Simulation summary

SOD-zinc oxide | r2SCANh | formation enthalpy -1.57 eV per atom; vs measured: ZnO (zincite, P63mc): formation enthalpy = -348.3 kJ/mol (298 K)
LiBiSe2 (No. 166) | r2SCAN+D4 | formation enthalpy -0.83 eV per atom
Cs2KZn3As3 (No. 189) | r2SCAN+rVV10 | formation enthalpy -0.56 eV per atom
Li4SeO5 (C2/c) | r2SCAN | formation enthalpy -1.73 eV per atom